Q: What does MEAM (force field) give for MnCo$_{8}$ (I4/mmm)?
A: The cell volume per atom is 11.1 Å^3/atom.